First-principles data

transition-state theory on r²SCAN-D4//PBE0-D3(BJ) gives the gas-phase reaction Zn(vinyl)2 → ZnH(vinyl) + C2H2 (remark: not checked against measurements) a log10 of the high-pressure rate constant in s⁻¹ (200 °C) of -11.3, a log10 of the high-pressure rate constant in s⁻¹ (300 °C) of -7.0 and a log10 of the high-pressure rate constant in s⁻¹ (400 °C) of -3.9.

transition-state theory on PBE0-D3(BJ) predicts that the gas-phase reaction GeH3(NH2) → GeH2 + NH3 (remark: not checked against measurements) has a log10 of the high-pressure rate constant in s⁻¹ (200 °C) of -11.9, a log10 of the high-pressure rate constant in s⁻¹ (300 °C) of -7.4 and a log10 of the high-pressure rate constant in s⁻¹ (400 °C) of -4.3.

transition-state theory on ωB97M-V//PBE0-D3(BJ) predicts that the gas-phase reaction SiH3(NHEt) → SiH2 + EtNH2 (remark: not checked against measurements) has a log10 of the high-pressure rate constant in s⁻¹ (200 °C) of -19.0, a log10 of the high-pressure rate constant in s⁻¹ (300 °C) of -13.3 and a log10 of the high-pressure rate constant in s⁻¹ (400 °C) of -9.4.

transition-state theory on PBE0-D3(BJ) predicts that the gas-phase reaction ZnMe(tBu) → ZnHMe + Me2C=CH2 (remark: not checked against measurements) has a log10 of the high-pressure rate constant in s⁻¹ (200 °C) of -7.4, a log10 of the high-pressure rate constant in s⁻¹ (300 °C) of -3.6 and a log10 of the high-pressure rate constant in s⁻¹ (400 °C) of -1.0.

transition-state theory on ωB97M(2)//PBE0-D3(BJ) predicts that the gas-phase reaction SbH2(NiPr2) → SbH2(NHiPr) + propene (remark: not checked against measurements) has a log10 of the high-pressure rate constant in s⁻¹ (200 °C) of -16.2, a log10 of the high-pressure rate constant in s⁻¹ (300 °C) of -11.1 and a log10 of the high-pressure rate constant in s⁻¹ (400 °C) of -7.5.

transition-state theory on CCSD(T)//PBE0-D3(BJ) predicts that the gas-phase reaction SiF3(NEtMe) → SiHF3 + MeN=CHMe (remark: not checked against measurements) has a log10 of the high-pressure rate constant in s⁻¹ (200 °C) of -20.8, a log10 of the high-pressure rate constant in s⁻¹ (300 °C) of -14.9 and a log10 of the high-pressure rate constant in s⁻¹ (400 °C) of -10.7.

transition-state theory on ωB97M(2)//PBE0-D3(BJ) gives the gas-phase reaction Si(iBu)4 → SiH(iBu)3 + Me2C=CH2 (remark: not checked against measurements) a log10 of the high-pressure rate constant in s⁻¹ (200 °C) of -23.5, a log10 of the high-pressure rate constant in s⁻¹ (300 °C) of -16.9 and a log10 of the high-pressure rate constant in s⁻¹ (400 °C) of -12.2.

transition-state theory on PBE0-D3(BJ) gives the gas-phase reaction WO(NMe2)4 → W(O)H(NMe2)3 + MeN=CH2 (remark: not checked against measurements) a log10 of the high-pressure rate constant in s⁻¹ (200 °C) of -6.7, a log10 of the high-pressure rate constant in s⁻¹ (300 °C) of -3.4 and a log10 of the high-pressure rate constant in s⁻¹ (400 °C) of -1.0.

transition-state theory on ωB97M(2)//ωB97M-V gives the gas-phase reaction SbH2Cl → SbH + HCl (remark: not checked against measurements; the program warned about an electronic state; the products need a change of spin) a log10 of the high-pressure rate constant in s⁻¹ (200 °C) of -9.3, a log10 of the high-pressure rate constant in s⁻¹ (300 °C) of -5.2 and a log10 of the high-pressure rate constant in s⁻¹ (400 °C) of -2.4.

transition-state theory on ωB97M(2)//PBE0-D3(BJ) predicts that the gas-phase reaction SiCl3(NiPr2) → SiCl3(NHiPr) + propene (remark: not checked against measurements) has a log10 of the high-pressure rate constant in s⁻¹ (200 °C) of -18.0, a log10 of the high-pressure rate constant in s⁻¹ (300 °C) of -12.4 and a log10 of the high-pressure rate constant in s⁻¹ (400 °C) of -8.5.

transition-state theory on ωB97M(2)//PBE0-D3(BJ) predicts that the gas-phase reaction Al(OEt)3 → Al(OH)(OEt)2 + C2H4 (remark: not checked against measurements) has a log10 of the high-pressure rate constant in s⁻¹ (200 °C) of -15.6, a log10 of the high-pressure rate constant in s⁻¹ (300 °C) of -10.4 and a log10 of the high-pressure rate constant in s⁻¹ (400 °C) of -6.7.

transition-state theory on PBE0-D3(BJ) predicts that the gas-phase reaction In(NEtMe)3 → InH(NEtMe)2 + MeN=CHMe (remark: not checked against measurements) has a log10 of the high-pressure rate constant in s⁻¹ (200 °C) of -2.2, a log10 of the high-pressure rate constant in s⁻¹ (300 °C) of 0.4 and a log10 of the high-pressure rate constant in s⁻¹ (400 °C) of 2.3.

transition-state theory on r²SCAN-D4//PBE0-D3(BJ) predicts that the gas-phase reaction Hf(NiPr2)4 → Hf(NHiPr)(NiPr2)3 + propene (remark: not checked against measurements) has a log10 of the high-pressure rate constant in s⁻¹ (200 °C) of -16.6, a log10 of the high-pressure rate constant in s⁻¹ (300 °C) of -11.4 and a log10 of the high-pressure rate constant in s⁻¹ (400 °C) of -7.8.

transition-state theory on CCSD(T)//ωB97M-V gives the gas-phase reaction GeH3Br → GeH2 + HBr (remark: not checked against measurements; the saddle lies below the separated products) a log10 of the high-pressure rate constant in s⁻¹ (200 °C) of -9.7, a log10 of the high-pressure rate constant in s⁻¹ (300 °C) of -5.5 and a log10 of the high-pressure rate constant in s⁻¹ (400 °C) of -2.6.

transition-state theory on ωB97M(2)//PBE0-D3(BJ) gives the gas-phase reaction Se(nPr)2 → SeH(nPr) + propene (remark: not checked against measurements) a log10 of the high-pressure rate constant in s⁻¹ (200 °C) of -18.3, a log10 of the high-pressure rate constant in s⁻¹ (300 °C) of -12.6 and a log10 of the high-pressure rate constant in s⁻¹ (400 °C) of -8.6.

transition-state theory on PBE0-D3(BJ) predicts that the gas-phase reaction SnH3(OEt) → SnH3(OH) + C2H4 (remark: not checked against measurements) has a log10 of the high-pressure rate constant in s⁻¹ (200 °C) of -13.8, a log10 of the high-pressure rate constant in s⁻¹ (300 °C) of -8.9 and a log10 of the high-pressure rate constant in s⁻¹ (400 °C) of -5.5.

transition-state theory on CCSD(T)//PBE0-D3(BJ) predicts that the gas-phase reaction Cd(NMe2)2 → CdH(NMe2) + MeN=CH2 (remark: not checked against measurements) has a log10 of the high-pressure rate constant in s⁻¹ (200 °C) of -6.4, a log10 of the high-pressure rate constant in s⁻¹ (300 °C) of -3.0 and a log10 of the high-pressure rate constant in s⁻¹ (400 °C) of -0.5.

transition-state theory on ωB97M-V//PBE0-D3(BJ) predicts that the gas-phase reaction Nb(NtBu)H(NEt2)2 → Nb(NtBu)(NEt2) + HNEt2 (remark: not checked against measurements; the saddle lies below the separated products; a ground state's spin is unsure; the products need a change of spin) has a log10 of the high-pressure rate constant in s⁻¹ (200 °C) of -13.4, a log10 of the high-pressure rate constant in s⁻¹ (300 °C) of -7.4 and a log10 of the high-pressure rate constant in s⁻¹ (400 °C) of -3.9.

transition-state theory on r²SCAN-D4//PBE0-D3(BJ) gives the gas-phase reaction TiCl3(OEt) → TiCl3(OH) + C2H4 (remark: not checked against measurements) a log10 of the high-pressure rate constant in s⁻¹ (200 °C) of -11.3, a log10 of the high-pressure rate constant in s⁻¹ (300 °C) of -6.9 and a log10 of the high-pressure rate constant in s⁻¹ (400 °C) of -3.7.

transition-state theory on r²SCAN-D4//PBE0-D3(BJ) predicts that the gas-phase reaction Mo(NEt2)5 → Mo(NHEt)(NEt2)4 + C2H4 (remark: not checked against measurements) has a log10 of the high-pressure rate constant in s⁻¹ (200 °C) of -14.5, a log10 of the high-pressure rate constant in s⁻¹ (300 °C) of -9.6 and a log10 of the high-pressure rate constant in s⁻¹ (400 °C) of -6.1.

transition-state theory on CCSD(T)//PBE0-D3(BJ) predicts that the gas-phase reaction Sn(iPr)(NMe2)3 → SnH(NMe2)3 + propene (remark: not checked against measurements) has a log10 of the high-pressure rate constant in s⁻¹ (200 °C) of -20.6, a log10 of the high-pressure rate constant in s⁻¹ (300 °C) of -14.6 and a log10 of the high-pressure rate constant in s⁻¹ (400 °C) of -10.4.

transition-state theory on CCSD(T)//PBE0-D3(BJ) predicts that the gas-phase reaction SiCl3(NHMe) → SiHCl3 + HN=CH2 (remark: not checked against measurements) has a log10 of the high-pressure rate constant in s⁻¹ (200 °C) of -25.3, a log10 of the high-pressure rate constant in s⁻¹ (300 °C) of -18.6 and a log10 of the high-pressure rate constant in s⁻¹ (400 °C) of -14.0.

transition-state theory on CCSD(T)//PBE0-D3(BJ) gives the gas-phase reaction Zn(iBu)Cl → ZnHCl + Me2C=CH2 (remark: not checked against measurements) a log10 of the high-pressure rate constant in s⁻¹ (200 °C) of -8.9, a log10 of the high-pressure rate constant in s⁻¹ (300 °C) of -5.0 and a log10 of the high-pressure rate constant in s⁻¹ (400 °C) of -2.3.

transition-state theory on ωB97M(2)//ωB97M-V gives the gas-phase reaction Si2H6 → SiH2 + SiH4 (remark: not checked against measurements; the saddle lies below the separated products) a log10 of the high-pressure rate constant in s⁻¹ (200 °C) of -7.2, a log10 of the high-pressure rate constant in s⁻¹ (300 °C) of -3.0 and a log10 of the high-pressure rate constant in s⁻¹ (400 °C) of -0.4.